Simulation summary

Within PET-OMat-S (machine-learned potential), orthorhombic Nb3B4 (space group #71) (applied [010]–[001] shear of +3%) (remark: without LO-TO splitting) is found to have a top optical phonon of 736 cm⁻¹. Within GGA-PBEsol, Li2AlIrO4 (space group P2/m) (+2% biaxial strain in the (100) plane, other dimensions held) (remark: without LO-TO splitting) is found to have a top optical phonon of 587 cm⁻¹. tetragonal AgCuTlInSe4 (space group #82) was studied in BEEF-vdW (remark: without LO-TO splitting), where its top optical phonon equals 191 cm⁻¹. Within GGA-PBEsol, rhombohedral nickel carbide (space group #167) (remark: without LO-TO splitting) is found to have a top optical phonon of 705 cm⁻¹. Within rVV10, monoclinic RhScBr6 (space group #5) (remark: without LO-TO splitting) is found to have a top optical phonon of 257 cm⁻¹. cubic Fe7Mn (space group #229) was studied in HSE06 hybrid DFT (remark: without LO-TO splitting), where its top optical phonon equals 295 cm⁻¹. tetragonal NaCu2VSe4 (space group #111) (keeping the AgCu2VSe4 lattice) was studied in HISS+SOC (remark: without LO-TO splitting), where its top optical phonon equals 381 cm⁻¹. orthorhombic LaNi2PC (space group #63) was studied in GGA-PBEsol (remark: without LO-TO splitting), where its top optical phonon equals 678 cm⁻¹.